Simulation summary

Crystal, System, Theory, Remark, Result
MnP-type NiSi(010) with one adsorbed Ni atom per cell, 114 Å² surface cell, LAK + Boltzmann transport, the same calculation in r2SCAN missed its lab check on pure metals, "complement of the specularity parameter, 1 - p (0 for specular scattering) 0.607; excess resistivity × film thickness per surface, thick-film limit, mean over current directions 13.21 μΩ cm nm; Δρ·d per surface, thick-film limit, I ∥ [100] 11.02 μΩ cm nm; Δρ·d per surface, thick-film limit, I ∥ [001] 15.40 μΩ cm nm; diffuse scattering cross-section per defect, σ_diff 23.7 Å²; Δ(ρt) relative to the clean surface, per defect per nm² 5.15 μΩ cm nm"
H loss from adsorbed cyclopentadienyl to give cyclo[CCHCHCHCH]* and H* on Co(0001), -, harmonic transition-state theory on optB88-vdW//rev-vdW-DF2, the same calculation in rev-vdW-DF2 missed its lab check on barriers, "lg(k_fwd/s⁻¹) at 200 °C 2.5; lg(k_fwd/s⁻¹) at 300 °C 4.5; lg(k_fwd/s⁻¹) at 400 °C 5.8; lg(k_rev/s⁻¹) at 300 °C, site-normalised, unit coverages 9.2"